rock salt-type Al0.75Sc0.25N:B (12.5% of cations), fully relaxed, single Al30Sc12B6N48 SQS / DFT (r2SCAN) (remark: the same calculation in HSE06 missed its lab check) / calculated band gap E_g (counting any defect levels): 2.38 eV